Computed values

| crystal | functional | remark | distance to the nearest Au atom (at its lowest site) [Å] | height above the clean surface's outermost atom (at its lowest site) [Å] | Bader charge (at its lowest site) [e] | magnitude of its Hirshfeld spin moment (at its lowest site) [μB] |
|---|---|---|---|---|---|---|
| a single Ti adatom on Au(111) under 3% of biaxial tension | r2SCAN+rVV10 | the adatom is metastable, as it's lower once it enters or rearranges the surface; functionals disagree on its spin | 2.51 | 1.36 | 1.34 | 1.55 |